We ran r²SCAN on the (110) surface of Nb3W4Mo (P4mm) (11.2 Å film) and found that its theoretical energy band gap is 0.00 eV.
We ran r2SCAN-L on the Ru2RhCoAl4 (11-20) surface (R3m) (8.3 Å film) and found that its theoretical energy band gap is 0.00 eV.
When a (001) film of WAl (about 12 Å thick ({100} on the underlying cubic axes)) is calculated with PBEsol, the theoretical energy band gap is 0.00 eV.
We ran GAM on the SrYAuSe3 (010) surface (P21/m) (8.2 Å film) and found that its theoretical energy band gap is 1.95 eV.